Computed values

the (211) W3Al surface [Pm-3n, No. 223] was studied in r2SCAN meta-GGA, where its E_vac − E_F equals 4.5 eV.